With HSE06@PBE, we obtain for potassium tetrachloroaurate(III) [P2_1/c] (+2.4% axial strain along [010] at fixed cross-section) a theoretical lowest direct bandgap of 2.804 eV.
Calculations on V3Se2Te4 [P3m1] (magnetic ordering: ferromagnetic) with MGGAC yield a density of states within about 0.2 eV of the Fermi energy of 0.213 states/eV per atom, a spin polarisation in the vicinity of the Fermi level of 45.67 % and a largest on-site spin moment of 1.358 μB.
With MACE-MPA-0 (machine-learned potential), we obtain for NaLaIn2Cl6 [R3] a wavenumber of the lowest-lying optical phonon at the Brillouin zone centre (negative if imaginary) of 24.26 cm⁻¹.
With PBEsol, we obtain for MnFeSi2 [P2_1] a density of states within about 0.2 eV of the Fermi energy of 0.762 states/eV per atom, a spin polarisation in the vicinity of the Fermi level of -32.20 % and a largest on-site spin moment of 0.632 μB.
With PBEsol, we obtain for UPt4B [P6/mmm] (ε_biax = +1% in the (11-20) plane) a strain perpendicular to the (11-20) plane of -0.917 %.
With PBEsol, we obtain for Fe2Co2Al3Si [P4/mmm] (ordered P4/mmm structure with 17% unlike-atom pairs) an average volume per atom of 11.1 Å3/atom.
With LDA, we obtain for ZrPdHg2 [P4/mmm] a theoretical bandgap of 0.00 eV.
With HSE06, we obtain for Rh4CuZnGa2 [P4/mmm] (remark: doubtful: it includes the strain energy of another functional's geometry) an E_f of -0.68 eV/atom.